Computed values

r2SCAN+rVV10 gives the reaction Hf(NMe2)4 → HfC8H24N4(H)* (in which the surface's O-H bond parts, with what it took from the surface in brackets; Hf(NMe2)4 = tetrakis(dimethylamido)hafnium) at a full inhibitor layer of (dimethylamino)dimethyl(3,3,3-trifluoropropyl)silane (bound by SiMe2(C2H4CF3)(NMe2) + H* → SiC5H10F3* + C2H7N; 1.7 per nm²), less one molecule per cell, on amorphous HfO2 with 6.7 OH per 100 Å² of surface (supercell area of 1.19 nm²) (remark: one patch of a glass that a learned potential made) a Bader net atomic charge of the reacting O at the saddle point of -1.31 e, a Bader net atomic charge of the reacting H at the saddle point of 0.56 e and a Bader net atomic charge of the reacting N at the saddle point of -1.24 e.
transition-state theory on optB88-vdW//r2SCAN+rVV10 predicts that tricarbonyl(trimethylenemethane)ruthenium adsorbed on a full inhibitor layer of acetone (bound by acetone → C3H5O* + ½ H2; 3.4 per nm²) on bare TiN(100) (1.78 nm² cell) (remark: not checked against measurements; its electronic state is in doubt; with estimated vibrations) has a log10[k_des,mol (s⁻¹)] at 150 °C of 11.2 and a log10[k_des,mol (s⁻¹)] at 250 °C of 12.8.
transition-state theory on optB88-vdW//r2SCAN+rVV10 predicts that the reaction HfCl4 → HfCl4* (between the inhibitors) at a full inhibitor layer of p-toluidine (bound by toluidine → C7H8N* + ½ H2; 4.0 per nm²), less one molecule per cell, on bare Cu(111) (1.48 nm² cell, gas at 10 Pa) (remark: not checked against measurements; from a constrained structure, not a true saddle; the inhibitors move aside, over an unknown barrier; the top may be a constrained point on the way into the layer; with estimated vibrations) has a log10 of the net rate per site in s⁻¹ at 150 °C, ignoring competing reactions of -1.2, a log10 of the net rate per site in s⁻¹ at 250 °C, ignoring competing reactions of -0.9 and a log10 of the net rate per site in s⁻¹ at 350 °C, ignoring competing reactions of -0.7.
transition-state theory on ωB97M-V//r2SCAN+rVV10 predicts that the reaction O-H* + ZrCp(NMe2)3 → O-Zr(C5H5)(NMe2)2* + HNMe2 (ZrCp(NMe2)3 = (cyclopentadienyl)tris(dimethylamido)zirconium) at a full inhibitor layer of (dimethylamino)trimethylsilane (bound by SiMe3(NMe2) + H* → SiC3H9* + C2H7N; 2.8 per nm²), less one molecule per cell, on amorphous SiO2 with 4.1 OH per nm² (1.45 nm² cell, gas at 10 Pa) (remark: not checked against measurements; an unconfirmed saddle; one patch of a glass that a learned potential made; the separated products may be too high; the slab has a lower form; with estimated vibrations) has a log10 of the net rate per site in s⁻¹ at 150 °C, ignoring competing reactions of 4.0, a log10 of the net rate per site in s⁻¹ at 250 °C, ignoring competing reactions of 2.9 and a log10 of the net rate per site in s⁻¹ at 350 °C, ignoring competing reactions of 1.9.
transition-state theory on rev-vdW-DF2//r2SCAN+rVV10 gives the reaction [C11H26NSi]* + Hf(NMe2)4 → NMe2* + [C11H26NSi]Hf(NMe2)3* (Hf(NMe2)4 = tetrakis(dimethylamido)hafnium) at a full inhibitor layer of (dimethylamino)dimethyl(octyl)silane (bound by SiMe2(nOct)(NMe2) → SiC11H26N* + CH3*; 1.3 per nm²) on bare tungsten(110) (A = 1.48 nm², P = 10 Pa) (remark: not checked against measurements; from a constrained structure, not a true saddle; its electronic state is in doubt; the final products' energy is unknown; with estimated vibrations) a log10 of the net rate per site in s⁻¹ at 150 °C, ignoring competing reactions of -31.6, a log10 of the net rate per site in s⁻¹ at 250 °C, ignoring competing reactions of -26.9 and a log10 of the net rate per site in s⁻¹ at 350 °C, ignoring competing reactions of -23.6.
optB88-vdW//r2SCAN+rVV10 predicts that the reaction Hf(OtBu)4 → C16H35HfO4* + H* (by C-H scission, on the surface's metal atoms; Hf(OtBu)4 = tetrakis(tert-butoxo)hafnium) on Ru(0001), with a quarter layer of O in hcp hollows (2×2) (1.76 nm² cell) (remark: r2SCAN+rVV10 missed its lab check on barriers; includes a rearrangement of the surface) has a barrier height measured from the adsorbed state of 0.58 eV.